{"compound": "NiAsSe", "space_group": "Pca21", "method": "r2SCAN meta-GGA", "calculated band-gap energy [eV]": 0.0}
{"compound": "rhombohedral AgZn2Al2", "space_group": "R-3m", "method": "r2SCAN meta-GGA", "elastic modulus c11 [GPa]": 142, "elastic modulus c12 [GPa]": 63.1, "elastic modulus c13 [GPa]": 81.6, "elastic modulus c33 [GPa]": 139, "elastic modulus c44 [GPa]": 50.7, "elastic modulus c14 [GPa]": -9.9}
{"compound": "HfTi2PdN", "space_group": "P4/mmm", "method": "r2SCAN meta-GGA", "Ti quadrupolar coupling magnitude [MHz]": 52.1, "highest Ti NQR frequency [MHz]": 11.2, "EFG tensor eigenvalue Vzz for N [×10²¹ V/m²]": 0.31, "EFG asymmetry parameter η at the N site": 0.00, "N quadrupolar coupling magnitude [MHz]": 0.152, "highest N NQR frequency [MHz]": 0.114}
{"compound": "monoclinic Np(PO4)F", "space_group": "P21/c", "method": "r2SCAN shifted to the HSE06 gap", "n (λ = 589 nm, E at 42° to a)": 1.76, "RI at 589 nm (40° from the c axis)": 1.78, "index of refraction along b at a wavelength of 589 nm": 1.83}
{"compound": "tetragonal BaCa2Al", "space_group": "P4mm", "method": "r2SCAN meta-GGA", "resistivity–mean free path product along the worst axis [×10⁻¹⁶ Ω m²]": 39.8, "spin polarisation of the current [%]": -10}
{"compound": "hexagonal Zr2TlC (zirconium thallium carbide)", "space_group": "P63/mmc", "method": "r2SCAN meta-GGA", "absorption cross section per particle volume (C_abs/V) for a small sphere immersed in water, 400 to 700 nm [μm²/μm³]": 16, "absorption cross section per particle volume (C_abs/V) for a small sphere immersed in water, 700 to 1350 nm [μm²/μm³]": 5.0}
{"compound": "Cs3KCd2Cl8", "space_group": "P-3m1", "method": "r2SCAN+rVV10", "me* in the ab plane [mₑ]": 0.51, "electron effective mass along [001] [mₑ]": 0.48}
{"compound": "monoclinic BaOs2O8", "space_group": "C2/m", "method": "r2SCAN+rVV10", "max. atomic-sphere spin moment ms [μ_B]": 0.28}
{"compound": "monoclinic Sr2Zn3Al2", "space_group": "C2/m", "method": "r2SCAN meta-GGA", "formation energy [eV atom⁻¹]": -0.2}
{"compound": "Sc4MgRhIr2", "space_group": "R-3m", "method": "r2SCAN meta-GGA", "elastic modulus c11 [GPa]": 212, "elastic modulus c12 [GPa]": 98.7, "elastic modulus c13 [GPa]": 88.5, "elastic modulus c33 [GPa]": 213, "elastic modulus c44 [GPa]": 61.5, "elastic modulus c14 [GPa]": -4.7}
{"compound": "LaAs2P", "space_group": "Pm", "method": "r2SCAN meta-GGA", "elastic modulus c46 [GPa]": -3.0}
{"compound": "orthorhombic La3Sn4", "space_group": "Cmcm", "method": "r2SCAN meta-GGA", "number of 5p electrons per tin atom in filled states": 2.7, "centre of gravity of the occupied Sn 5p states with respect to the Fermi energy [eV]": -1.94}
{"compound": "orthorhombic C3N", "space_group": "Cmmm", "method": "r2SCAN+rVV10", "ε2^inter(3 eV)": 2.7, "ε2^inter(5 eV)": 2.0}
{"compound": "triclinic C13H21BrN2O", "space_group": "P-1", "method": "r2SCAN+rVV10", "number of 2p electrons per carbon atom in filled states": 2.9, "DOS-weighted average of E − E_VBM over occupied C 2p states [eV]": -4.73, "number of 1s electrons per hydrogen atom in filled states": 0.6, "DOS-weighted average of E − E_VBM over occupied H 1s states [eV]": -4.99, "number of 2p electrons per oxygen atom in filled states": 5.0, "DOS-weighted average of E − E_VBM over occupied O 2p states [eV]": -3.35}
{"compound": "tetragonal TiAl (titanium monoaluminide)", "space_group": "I41/amd", "experimental value": "TiAl (P4/mmm): Young's modulus = 176 GPa (polycrystal, 298 K, stoichiometric binary), density = 3.9 g/cm³; TiAl (γ, P4/mmm): shear modulus = 70.1 GPa, Poisson's ratio = 0.238, bulk modulus = 110 GPa (298 K)", "method": "r2SCAN meta-GGA", "shear elastic modulus [GPa]": 48.2, "E [GPa]": 128, "Poisson's coefficient ν": 0.32, "density ρ [g/cm^3]": 3.83, "B [GPa]": 120, "universal anisotropy factor AU": 31}
{"compound": "tetragonal ordered LaMg0.5Zn1.5In2", "space_group": "P-4m2", "method": "r2SCAN meta-GGA", "⟨V_Bader⟩(La) [Å³]": 25.4, "⟨V_Bader⟩(Mg) [Å³]": 7.5, "⟨V_Bader⟩(Zn) [Å³]": 20.5, "⟨V_Bader⟩(In) [Å³]": 29.1}